In-Zn-O in the amorphous phase (In:Zn at. ratio 1:5), O atom (bonded to 2 In and 1 Zn; to 2 In and 2 Zn without the defect; 2.43 Å from the defect) at an O vacancy holding two H (charge 0; as two H on metals; the missing O was bonded to 2 In and 2 Zn; nearest metals Zn at 1.9 Å, In at 2.2 Å, In at 2.5 Å, Zn at 2.7 Å and Zn at 3.6 Å) / LAK on r2SCAN geometries (remark: such values missed their lab check; a learned potential made the glass) / quadrupole coupling C_Q of ¹⁷O 4.22 MHz
Ga-Zn-O in the amorphous phase (Ga:Zn at. ratio 2:1), Ga atom (bonded to 4 O; 2.48 Å from the defect) at interstitial H (charge -1; as a hydroxyl; nearest metals Zn at 2.3 Å, Ga at 2.4 Å, Ga at 2.5 Å, Ga at 2.7 Å and Ga at 2.8 Å) / LAK on r2SCAN geometries (remark: such values missed their lab check; a learned potential made the glass; metals trap two of the electrons; includes a lasting rearrangement of the glass) / quadrupole coupling C_Q of ⁷¹Ga -28.7 MHz
monoclinic Ga$_{2}$O$_{3}$, N–N defect pair (NO–NO), charge +2, at a 3-fold site of O, Ci symmetry, atom: one of the defect's two N, with 1 N and 2 Ga as neighbours / r²SCAN / on-site force constant (stiffest axis, with all other atoms held) 65.5 eV/Å² / on-site force constant (middle axis, with all other atoms held) 21.0 eV/Å² / on-site force constant (softest axis, with all other atoms held) 8.69 eV/Å²
Ni(CH$_{3}$CH(CH$_{3}$)NCHCHNC(CH$_{3}$)CH$_{3}$)* → Ni* + CH$_{3}$CH(CH$_{3}$)NCHCHNC(CH$_{3}$)CH$_{3}$* on Ni(111) / harmonic transition-state theory on RPBE//rev-vdW-DF2 (remark: DFT didn't follow the whole path) / log10 of the forward rate constant in s⁻¹ (200 °C) -0.1 / log10 of the forward rate constant in s⁻¹ (300 °C) 1.9 / log10 of the forward rate constant in s⁻¹ (400 °C) 3.3 / log10 of the backward rate constant in s⁻¹ (300 °C, per site at unit coverages) 4.0
initially bare amorphous HfO2, then modified (O replaced by 2 F: 7.5 per nm²), recoil ejection of HfF from the surface, kick along the outward normal to the group HfF as a whole, which has 1 Hf-O and 5 Hf-F bonds to the surface and whose Hf lies 2.21 Å below the highest atom, 1.19 nm² cell at 0 K / r²SCAN (remark: a learned potential made the glass) / mean Bader charge of the O bonded to it (before the kick) -1.28 e
amorphous 1:4:1 indium-gallium-zinc oxide, O atom (bonded to 1 In and 2 Ga; 2.96 Å from the defect) (the lower in coupling of 2 such) at an O vacancy (charge +2; the missing O was bonded to 1 In, 2 Ga and 1 Zn; nearest metals In at 2.4 Å, Ga at 2.5 Å, Zn at 2.7 Å, Ga at 2.8 Å and Zn at 3.2 Å) / HSE06 on r2SCAN geometries (remark: such values missed their lab check; a learned potential made the glass; includes a lasting rearrangement of the glass; the sign means little, as η is near 1) / quadrupole coupling C_Q of ¹⁷O 5.97 MHz
an O dangling bond (backed by one Si) with added H near the interface of SiO2 on 3C-SiC(001), 3.6 Å into the amorphous SiO2 from interface 1 / HISS (remark: one site in one model; its depth differs with its charge; a lower structure may be missing; the same calculation in HSE06 missed its lab check) / binding energy (positive if bound) relative to a free H atom (Fermi level at the CBM of 3C-SiC) 4.59 eV
a single Zr adatom at an A step (with a square microfacet) of Ru(0001) / transition-state theory on r2SCAN+rVV10 with PBEsol's prefactor (remark: this method missed its lab check on barriers; the slab's magnetism may be an artefact) / rate per path of hopping along the step's foot (25 °C) 950 s⁻¹ / rate per path of hopping along the step's foot (100 °C) 76000 s⁻¹ / rate per path of hopping along the step's foot (250 °C) 1.1e+07 s⁻¹ / rate per path of hopping along the step's foot (400 °C) 1.8e+08 s⁻¹
C replacing O near the amorphous SiO$_{2}$/amorphous InGaZnO$_{4}$ interface (structural model 2), 3.7 Å into the a-InGaZnO$_{4}$ from interface 1 / r²SCAN (remark: one site in one model; one charge is only metastable; the glass itself may hold the carrier; includes a wider rearrangement of the stack; an unsure charge correction; the same calculation in HSE06 missed its lab check) / transition level above valence band of amorphous InGaZnO4 (+6/+4) 2.34 eV
hafnon (HfSiO$_{4}$), N–N defect pair (NO–NO), q = -1, S = 1/2, approximately C1 symmetry / HSE06 (remark: this charge is never the stable one) / net spin on all the Hf atoms -0.01 electrons / net spin on all the N atoms 0.91 electrons / net spin on all the O atoms 0.08 electrons / net spin on all the Si atoms 0.01 electrons
GB diffusion of N in the Σ5 (310)[001] symmetric tilt GB of fcc Ir / r²SCAN (remark: this method missed its lab check) / segregation energy from its most stable site in bulk Ir (negative if bound) -1.52 eV
CHC(O)O adsorbed on the Pt (111) facet / rev-vdW-DF2 / net Bader charge on the adsorbate -0.49 e / work function change on adsorption (one adsorbate per 1.29 nm²) 0.58 eV / highest harmonic wavenumber of the adsorbate 2972 cm-1
reaction 21/2 [AlH(CH3)2]2(g) + 9/4 [CuCl]4(g) → Cu9Al4(s) + 8 Al(CH3)3(g) + 9 Al(CH3)2Cl(g) + 21/2 H2(g) / rev-vdW-DF2 (remark: this method missed its lab check, putting depositions too far uphill) / electronic reaction energy -7.94 eV / reaction free energy with each gas at 1 bar (200 °C) -18.49 eV / reaction free energy with each gas at 1 bar (300 °C) -20.51 eV / reaction free energy with each gas at 1 bar (400 °C) -22.54 eV
c-Si, Bi–N defect pair (BiSi–NSi), lowest formation energy configuration for each q / HSE06 / lowest principal value of the elastic dipole (positive if it expands the crystal) (charge 0) -12.5 eV / middle principal value of the elastic dipole (positive if it expands the crystal) (charge 0) -12.5 eV / highest principal value of the elastic dipole (positive if it expands the crystal) (charge 0) 8.5 eV
ordered Ga$_{0.125}$Al$_{0.875}$N (space group Cm, #8), Li-on-Ga substitution (LiGa), ordered alloy, at the chemical-potential limit that minimizes the defect formation energy, μ_Li = -0.56 eV and μ_Ga = -0.27 eV referenced to the elements / r2SCAN with HSE06 band edges + a polaron self-interaction correction (remark: not checked against measurements) / formation energy with Fermi level at valence band top (charge -1) 5.57 eV
pristine GaAs(110), etch step (*As)(*Br)GaBr2 → the surface without it + GaBr3(g) (GaBr3 leaving; once the site has reacted with 3 Br2), 1.35 nm² slab model / r2SCAN+rVV10 / change in the cell's outward dipole (after the step, with any gaseous product gone, from the surface before the step) 0.38 e Å
amorphous 2:1:3 indium-gallium-zinc oxide, O atom (bonded to 1 In and 2 Zn; to 2 In and 2 Zn without the defect; 2.70 Å from the defect) at an O vacancy (charge 0; the missing O was bonded to 3 In and 1 Zn; nearest metals In at 2.2 Å, In at 2.3 Å, Zn at 2.4 Å, Zn at 3.2 Å and Zn at 3.2 Å) / LAK on r2SCAN geometries (remark: such values missed their lab check; a learned potential made the glass; it may ionize in a larger cell; includes a lasting rearrangement of the glass; the sign means little, as η is near 1) / quadrupole coupling C_Q of ¹⁷O -3.53 MHz
In-Ga-O in the amorphous phase (In:Ga at. ratio 3:1), In atom (bonded to 6 O; 3.88 Å from the defect) at an O vacancy holding one H (charge -1; as H on metal; the missing O was bonded to 4 In; nearest metals In at 2.0 Å, In at 2.3 Å, In at 2.3 Å, In at 2.3 Å and In at 3.6 Å) / LAK on r2SCAN geometries (remark: such values missed their lab check, which had only other elements; a learned potential made the glass; it may ionize in a larger cell; metals trap two of the electrons, and in HSE06 such forms are almost never as stable as charge +1; the sign means little, as η is near 1) / quadrupole coupling C_Q of ¹¹⁵In -211 MHz
amorphous In-Ga-Zn oxide (In:Ga:Zn = 2:3:1), O atom (bonded to 1 In, 2 Ga and 1 Zn; 3.85 Å from the defect) at interstitial H (charge +1; as a hydroxyl; nearest metals Ga at 2.4 Å, Ga at 2.6 Å, In at 2.7 Å, Ga at 2.8 Å and Ga at 3.0 Å) / r²SCAN (remark: not checked against measurements; a learned potential made the glass; without the cell's charged background, about 0.2 eV higher per unit of positive charge; with the core hole its sign may differ) / initial-state O 1s binding-energy shift (relative to its element's mean in the defect-free film) 0.32 eV / initial-state O 1s binding-energy shift (relative to the same atom without the defect) 0.14 eV
diffusion of the pair of substitutional B and a vacancy on Si sites along the (103)[010] symmetric tilt grain boundary in C11b MoSi2 / RPBE (remark: not checked against measurements) / segregation energy from the same defect in bulk MoSi2 (negative if bound) -1.98 eV
Nb$_{3}$Al (space group Pm$\bar{3}$n, #223) / PBEsol + non-self-consistent spin-orbit coupling on rescaled r2SCAN geometries (remark: not checked against measurements) / bulk ballistic conductance per area at 300 K (along [001]) 0.904 ×10¹⁵ S/m²
amorphous 5:1:6 indium-gallium-zinc oxide, O atom (bonded to 1 In and 3 Zn; 3.08 Å from the defect) at an O vacancy with one H 3.7 Å away (charge -1; as H on metal; the missing O was bonded to 2 In and 2 Zn; the metals nearest to the vacant site are Zn at 1.8 Å, In at 2.0 Å, Zn at 2.3 Å, In at 2.7 Å and In at 3.4 Å) / r²SCAN (remark: such values missed their lab check; a learned potential made the glass; it may ionize in a larger cell; metals trap two of the electrons, and in HSE06 such forms are almost never as stable as charge +1) / quadrupole coupling C_Q of ¹⁷O -1.52 MHz / field-gradient asymmetry η 0.32
gas-phase oxidative-addition pathway from Ru(PF$_{3}$)$_{4}$ + HCl to RuHCl(PF$_{3}$)$_{4}$ / transition-state theory with Eckart tunneling on r2SCAN-D4//ωB97X-D3(BJ) (remark: the same calculation in ωB97M-V missed its lab check on rates; overstated, as the saddle lies below the reactants; may be far slower at low pressure) / log10 of the rate constant in cm³ molecule⁻¹ s⁻¹ (100 °C, high-pressure limit) -9.4 / log10 of the rate constant in cm³ molecule⁻¹ s⁻¹ (200 °C, high-pressure limit) -9.4 / log10 of the rate constant in cm³ molecule⁻¹ s⁻¹ (300 °C, high-pressure limit) -9.4 / log10 of the rate constant in cm³ molecule⁻¹ s⁻¹ (400 °C, high-pressure limit) -9.6
thermal ALD of ScSi on Sc/Si-terminated ScSi(010) (axes c < a < b) from Sc(acac)3, then Si3H8, doses: 10 Pa for 2 s then 100 Pa for 10 s, with 5 s purges, acac: acetylacetonate / a mean-field microkinetic model on r2SCAN+rVV10//rev-vdW-DF2 (worse than guessing on published processes) (remark: this model missed its lab check; the model has no silicide that is richer in Si; the precursor already loosens a ligand as it lands; the model has no sink for the precursor's carbon, so any that stays limits growth; no growth of ScSi, with solid C favoured; that may be false, as this functional puts deposition too far uphill) / net Sc growth per cycle (400 °C) 0.00 atoms/nm²